Simulation summary

ordered Sn0.5Ge0.5 in I212121, under biaxial strain of -2.4% in the (001) plane | PET-OMat-S (machine-learned potential) | strain energy per atom 8.302 meV atom⁻¹ | average in-plane normal stress (+ tensile, − compressive) -1.890 GPa
BaGaGeH in P3m1, (11-20)-plane biaxial strain: +4.5%, cell clamped out of plane | PET-OMat-S (machine-learned potential) | strain energy per atom 24.65 meV atom⁻¹ | average in-plane normal stress (+ tensile, − compressive) 3.601 GPa
A15 V3As in Pm-3n, +0.5% biaxial strain in the (110) plane | r²SCAN | strain energy per atom 0.822 meV atom⁻¹ | average in-plane normal stress (+ tensile, − compressive) 2.016 GPa
ordered Ge0.125Si0.875 in Pm, +1.2% [001] uniaxial strain | PBEsol | strain energy per atom 1.453 meV atom⁻¹ | applied uniaxial stress (σ > 0 for tension) 1.914 GPa
ZrNb5CN5 in P4mm, +0.8% [001] uniaxial strain | PBEsol (remark: doubtful) | strain energy per atom 1.175 meV atom⁻¹
ordered Hf0.25Zr0.75O2 in Pmm2, under biaxial strain of -1.6% in the (100) plane | PET-MAD-S 1.6+D3(BJ) (machine-learned potential) | strain energy per atom 5.750 meV atom⁻¹ | average in-plane normal stress (+ tensile, − compressive) -5.354 GPa
IrNi7Si8 in Cm, under biaxial strain of +2% in the (001) plane | PET-OMat-S (machine-learned potential) | strain energy per atom 8.015 meV atom⁻¹ | average in-plane normal stress (+ tensile, − compressive) 4.952 GPa
W3S4Se2, two-dimensional (2D) nanosheet, uniaxial ε = -3% along the shortest lattice translation | Stillinger-Weber (force field) | strain energy per atom 10.42 meV atom⁻¹ | uniaxial stress (tension positive) -3.860 N/m
ordered InP0.5As0.5 in I-42d, under biaxial strain of +0.8% in the (100) plane | PBEsol | strain energy per atom 0.832 meV atom⁻¹ | average in-plane normal stress (+ tensile, − compressive) 0.614 GPa
Zn5SSe3Te in Imm2, +1.6% biaxial strain in the (001) plane, other dimensions held | Stillinger-Weber (force field) | strain energy per atom 6.572 meV atom⁻¹ | average in-plane normal stress (+ tensile, − compressive) 2.744 GPa
Ca3CdF8 in Cmmm, -2% uniaxial strain along [001] | PBE | strain energy per atom 1.663 meV atom⁻¹ | applied uniaxial stress (σ > 0 for tension) -1.695 GPa
TiSi2O6 in C2, under biaxial strain of +0.5% in the (100) plane | rigid-ion Morse (force field) | strain energy per atom 0.120 meV atom⁻¹ | average in-plane normal stress (+ tensile, − compressive) 0.274 GPa
Mg2CrMoO8 in Amm2, -1.5% uniaxial strain along [100] | LDA+U | strain energy per atom 0.730 meV atom⁻¹ | applied uniaxial stress (σ > 0 for tension) -1.299 GPa
Hf2CN in P4/mmm, -2.4% biaxial strain in the (001) plane | PET-MAD-S 1.6 (machine-learned potential) | strain energy per atom 27.84 meV atom⁻¹ | average in-plane normal stress (+ tensile, − compressive) -16.86 GPa
HfTiNb2N4 in P2/m, (001)-plane biaxial strain: +1.5%, cell clamped out of plane | MACE-MPA-0 (machine-learned potential) | strain energy per atom 9.060 meV atom⁻¹ | average in-plane normal stress (+ tensile, − compressive) 8.553 GPa
Co4Ag in C2, +2.25% shear strain between [100] and [010] | EAM (force field) | strain energy per atom 0.946 meV atom⁻¹ | τ_shear 1.079 GPa
MoWS4, sheet, +6% biaxial strain in its plane | GFN1-xTB (tight binding) | strain energy per atom 75.17 meV atom⁻¹ | avg. in-plane σ_2D (tension > 0) 5.935 N/m
W2MoCrN4 in P-3m1, -1% [0001] uniaxial strain | SevenNet-0 (machine-learned potential) | strain energy per atom 1.823 meV atom⁻¹ | applied uniaxial stress (σ > 0 for tension) -5.754 GPa
cubic ZnTe, +3% [110] uniaxial strain, lateral dimensions fixed | bond-order (force field) | strain energy per atom 6.174 meV atom⁻¹ | applied uniaxial stress (σ > 0 for tension) 2.273 GPa
MoS2, two-dimensional (2D) nanosheet, ε_yy = +1.6%, other strain components zero, y in-plane and ⊥ shortest lattice vector | PBE | strain energy per atom 2.739 meV atom⁻¹ | uniaxial stress (tension positive) 2.008 N/m
Y3BiO4Se2 in Amm2, (010)-plane biaxial strain: +1%, cell clamped out of plane | r2SCAN+rVV10 | strain energy per atom 1.850 meV atom⁻¹ | average in-plane normal stress (+ tensile, − compressive) 2.025 GPa
Zr3CN2 in P-3m1, under biaxial strain of -1.5% in the (11-20) plane | PET-OMat-S (machine-learned potential) | strain energy per atom 8.269 meV atom⁻¹ | average in-plane normal stress (+ tensile, − compressive) -7.220 GPa
In2GaAlO6 in R3, under +3% shear between [11-20] and [1-100] | PBEsol | strain energy per atom 2.769 meV atom⁻¹ | τ_shear 2.717 GPa
CsCuO2 in Cmcm, (001)-plane biaxial strain: +1.5%, cell clamped out of plane | PBEsol | strain energy per atom 1.512 meV atom⁻¹ | average in-plane normal stress (+ tensile, − compressive) 0.944 GPa